Computed values

triclinic TaNb2MoAs4 (space group P1); r²SCAN; density of states N(E) averaged over approximately E_F ± 0.4 eV: 0.381 states/eV per atom; Hill-averaged shear modulus G_H: 102.4 GPa; E_Hill: 258.5 GPa; mixing energy relative to NbMoAs2 and TaNbAs2 in the Pc structure: 2.096 meV per atom; Voigt-Reuss-Hill Poisson ratio ν_VRH: 0.262; isotropic aggregate V_P: 5.864 km s⁻¹
YScInN3 (space group C2), Ti substituting for In (site 1 of 2), 1 in 6; OFR2 (remark: doubtful: it includes the strain energy of another functional's geometry); substitution energy E_sub: -3.06 eV